First-principles data

formula & symmetry & system & functional & remark & result \\
\hline
rutile-type CaBr2 (001) surface & - & d_slab = 11.0 Å & r²SCAN & - & electron affinity χ 1.69 eV \\
W3GeSi5 & Cm & - & GGA-PBEsol & - & formation energy from the elements -0.36 eV atom⁻¹ \\
Ge2N2O & Cc & (010) surface, 10.8 Å film & GGA-PBE & - & ionization potential (IP) 6.70 eV \\
YAlO3 (11-20) surface & P3m1 & d_slab = 8.3 Å & GGA-PBEsol & - & theoretical electronic band gap 2.79 eV \\
MgHgS2 & R3m & (11-20) surface, 6.1 Å film & PBEsol+D3(BJ) & - & ionization potential (IP) 5.79 eV \\
PtZrS2Se2 & Pm & isolated sheet, 2-layer slab & DFT-LDA & doubtful & ionization potential (IP) 5.72 eV \\
Mo2SbS2 & P21/m & - & GGA-PBEsol & - & density of states within about 0.4 eV of the Fermi energy 0.322 states/eV per atom \\
KRbCrF6 & F-43m & - & GGA-PBE & doubtful: it includes the strain energy of another functional's geometry & Rb2CrF6–K2CrF6 mixing energy (Fm-3m endmembers as reference) 3.023 meV atom⁻¹ \\